DFT results

crystal & space group & theory & ΔH$_{mix}$ relative to NaMg$_{2}$AlS$_{4}$ (I$\bar{4}$2m) and NaMg$_{2}$AlSe$_{4}$ (I$\bar{4}$2m) [meV/atom] \\
\hline
AlMg$_{2}$NaSeS$_{3}$ & Cm, no. 8 & hybrid DFT (HSE06) & 2.772 \\